{"compound": "AgTiHf", "space_group": "I4mm", "method": "r2SCAN", "density of electronic states g(E) within roughly 0.2 eV on either side of the Fermi level [states/eV per atom]": 0.422, "Fermi-surface average of vF [10⁵ m/s]": 4.426}